Calculated properties

DFT-HSE06 gives Na2TiWO6 (space group R3) a theoretical smallest direct band-gap energy Eg,dir of 3.80 eV, a bandgap calculated with spin–orbit coupling (SOC) of 3.72 eV, a ρ_calc of 5.52 g/cm3 and an energy relative to the most stable decomposition products of 28 meV per atom.
DFT-r2SCAN gives Ru3AlC (space group Pm-3m) a solar absorptance of a flat surface of 49 %, a quasi-static Q_LSPR (−ε1/ε2) at 450 nm of 0.06, a reflectance at 450 nm of 59 % and a 450 nm reflectivity contrast between light polarizations of 0 points.
DFT-PBEsol gives LuIn3 (space group Pm-3m) a phonon contribution to the resistivity at T = 300 K along the best-conducting axis of 11.53 μΩ·cm, a resistivity anisotropy ρ_max/ρ_min of 1.00 and a 300 K nanowire resistivity for a square cross section 8 nm on a side of 25.8 μΩ·cm.
r2SCAN+rVV10 gives SiTeSe (space group I2_12_12_1) a CBM effective mass of 0.51 mₑ.
r2SCAN+rVV10 predicts that Si(NH2)F3 (space group C2221) has a mean atomic volume of 8.0 Å^3/atom.
r2SCAN+rVV10 predicts that InSn2Br5 (space group I4/mcm) has a net spin moment of 0.00 μB per atom.
PBEsol against the same structure predicts that LiAlH4 (space group I41/a) (compare: structure) has a PBEsol total energy minus that of the lower structure in the attempt's report of 26 meV per atom.
a learned potential, quasi-harmonic to first order, on a structure that the potential relaxed and DFT didn't gives Tb3HgTl2 (space group P4/mmm) an αL (directional avg., 300 K, ML potential) of 14.2 ×10⁻⁶ K⁻¹, a Grüneisen parameter γ at 300 K (MLIP) of 1.86, a MLIP-predicted isochoric thermal pressure coefficient at 300 K of 2.95 MPa/K, an axial thermal expansivity along a at T = 300 K using a machine-learned force field of 32.4 ×10⁻⁶ K⁻¹, an αb (300 K, MLIP) of 32.4 ×10⁻⁶ K⁻¹ and a coefficient of linear thermal expansion parallel to c at 300 K (machine learning force field) of -22.3 ×10⁻⁶ K⁻¹.